Formula, Space group, Method, Remark, Result
NdPtSb, P63mc, r²SCAN+rVV10, -, largest plasma energy ħω_p along any direction 2.26 eV; difference between the maximum and minimum plasma frequencies 0.79 eV
Ir2Zr2SbAs, P-4m2, r²SCAN+rVV10, -, formation energy from the elements -1.05 eV/atom
RbSbTe2, R-3m, r²SCAN+rVV10, -, ρ 5.21 g/cm³; energy relative to competing phases -4 meV/atom; cohesive energy per atom 2.76 eV/atom
K2TaO4H, Cm, r2SCAN, -, ρ 5.06 g/cm³; energy relative to competing phases 9 meV/atom; cohesive energy per atom 5.26 eV/atom
Zr2TiTc2, I4/mmm, linear response in r²SCAN, -, λep (r2SCAN) 1.66
Be2AuCu, Fm-3m, r2SCAN, -, formation energy from the elements -0.13 eV/atom
SrCa2Cu2N3, I4/mmm, r2SCAN, the magnetic order is undecided, "highest magnetic moment on any atom 0.21 Bohr magnetons; magnetic polarization J 0.00 T; magnitude of the spin polarization at the Fermi level 0.0 %; lowest energy among non-FM spin configurations, referenced to FM -3.9 meV per magnetic atom"
Pr2O2Se, Amm2, r2SCAN, -, "maximum thickness-extensional electromechanical coupling k_t² 0.2 %; maximum longitudinal piezoelectric stress coefficient 0.21 C m⁻²; maximum effective transverse piezoelectric coefficient e31,f 0.87 C m⁻²; hydrostatic piezoelectric coefficient dh 1.2 pC/N; minimum principal piezoelectric strain coefficient for a field along the polar axis 0.1 pC/N"
Na2Te3, Immm, r²SCAN+rVV10 with independent particles and HSE06's gap, -, ε∞ (IPA) 14.05; polarization anisotropy of the absorption onset 0.84 eV; theoretical maximum solar cell efficiency for a film 500 nm thick 5.5 %; absorption coefficient at 589 nm 70.03 per μm
NaLi5Sb2, R3m, r2SCAN, -, high-frequency dielectric constant 8.67; lowest zone-centre optical mode frequency 59 cm⁻¹; highest Γ-point phonon frequency including LO–TO splitting 391 cm⁻¹; average frequency of the IR-active modes 122 cm⁻¹
Ca2Mg2ZrN4, R-3m, PBEsol, -, formation energy from the elements -1.19 eV/atom
SrLi2SiS4, I-42m, r2SCAN, -, CBM effective mass 0.46 m₀
AgMoO6As, P21/c, "an independent-particle absorption spectrum (r²SCAN, shifted to HSE06's gap)", -, Δn(589 nm) 0.235; refractive index at 589 nm 2.18; theoretical absorption onset relative to the band gap 0.08 eV
IrLaS6, R-3, r2SCAN, -, net spin moment 0.00 μB/atom
ScCsF4, P4/mmm, r2SCAN, -, ρ 3.78 g/cm³; energy relative to competing phases 8 meV/atom; cohesive energy per atom 5.26 eV/atom
HgPb2O2F2, C2/m, rev-vdW-DF2, -, volume per atom 19.6 Å³/atom